LAK on r2SCAN geometries run on a-GaZnO (Ga:Zn = 2:1), Zn atom (bonded to 4 O; 3.54 Å from the defect) at interstitial H (charge -1; as H on metal; nearest metals Zn at 1.7 Å, Zn at 1.8 Å, Zn at 1.9 Å, Ga at 3.1 Å and Ga at 3.5 Å) (remark: such values missed their lab check; a learned potential made the glass; usually not the lowest form at this charge; includes a lasting rearrangement of the glass) finished: ⁶⁷Zn quadrupolar coupling constant C_Q = 9.3 MHz
r²SCAN run on low-density amorphous InGaZnO₄ (5.24 g/cm³), Zn atom (bonded to 5 O; 3.58 Å from the defect) at an O vacancy (charge 0; the missing O was bonded to 1 In, 1 Ga and 2 Zn; nearest metals Ga at 1.5 Å, In at 1.9 Å, Zn at 2.4 Å, Zn at 2.5 Å and Zn at 3.6 Å) (remark: such values missed their lab check; a learned potential made the glass; the sign means little, as η is near 1) finished: ⁶⁷Zn quadrupolar coupling constant C_Q = -22.1 MHz, asymmetry ηQ of the quadrupole coupling tensor = 0.90
r2SCAN with semicore states run on a-InZnO (In:Zn = 1:1), Zn atom (bonded to 4 O at 1.93 to 2.15 Å), melt-quench model no. 4, without defects (remark: such values missed their lab check; a learned potential made the glass) finished: ⁶⁷Zn quadrupolar coupling constant C_Q = 14.8 MHz
LAK on r2SCAN geometries run on amorphous oxide with a metal composition of In:Ga:Zn = 5:1:6, Zn atom (bonded to 5 O; 3.85 Å from the defect) at interstitial H (charge -1; as H on metal; nearest metals Zn at 1.6 Å, Zn at 1.7 Å, In at 2.7 Å, In at 3.4 Å and Ga at 3.6 Å) (remark: such values missed their lab check; a learned potential made the glass; usually not the lowest form at this charge; includes a lasting rearrangement of the glass) finished: ⁶⁷Zn quadrupolar coupling constant C_Q = 32.7 MHz
LAK on r2SCAN geometries run on amorphous In-Ga-Zn oxide (In:Ga:Zn = 2:1:3), Zn atom (bonded to 5 O; 3.05 Å from the defect) at interstitial H (charge -1; as H on metal; nearest metals Zn at 1.6 Å, Zn at 1.9 Å, Zn at 2.8 Å, Zn at 3.0 Å and In at 3.1 Å) (remark: such values missed their lab check; a learned potential made the glass; the structure isn't a minimum in HSE06; usually not the lowest form at this charge; the sign means little, as η is near 1) finished: ⁶⁷Zn quadrupolar coupling constant C_Q = 34.1 MHz
r²SCAN run on amorphous In-Ga-Zn oxide (In:Ga:Zn = 4:2:3), Zn atom (bonded to 4 O; 3.70 Å from the defect) at interstitial H (charge -1; as a hydroxyl; nearest metals Zn at 2.3 Å, Zn at 2.3 Å, Zn at 2.5 Å, In at 2.7 Å and In at 3.1 Å) (remark: such values missed their lab check; a learned potential made the glass; it may ionize in a larger cell; metals trap two of the electrons, and in HSE06 such forms are almost never as stable as charge +1) finished: ⁶⁷Zn quadrupolar coupling constant C_Q = -17.0 MHz, asymmetry ηQ of the quadrupole coupling tensor = 0.56
HSE06 on r2SCAN geometries run on amorphous oxide with a metal composition of In:Ga:Zn = 1:2:1, Zn atom (neighbours O at 1.87, 1.92, 2.08 and 2.44 Å; nearest metal Ga at 3.10 Å; 2.49 Å from the defect) at an O vacancy (charge +2; the missing O was bonded to 1 In, 2 Ga and 1 Zn; nearest metals Ga at 2.4 Å, Zn at 2.5 Å, In at 2.5 Å, Ga at 2.8 Å and Ga at 3.6 Å) (remark: such values missed their lab check; a learned potential made the glass; the sign means little, as η is near 1) finished: ⁶⁷Zn quadrupolar coupling constant C_Q = -39.2 MHz, asymmetry ηQ of the quadrupole coupling tensor = 0.93
HSE06 on r2SCAN geometries run on a-GaZnO (Ga:Zn = 1:1), Zn atom (bonded to 4 O; 3.69 Å from the defect) at an O vacancy (charge 0; the missing O was bonded to 2 Ga and 1 Zn; nearest metals Ga at 1.4 Å, Zn at 1.8 Å, Ga at 2.1 Å, Ga at 3.3 Å and Zn at 3.3 Å) (remark: such values missed their lab check; a learned potential made the glass) finished: ⁶⁷Zn quadrupolar coupling constant C_Q = 23.9 MHz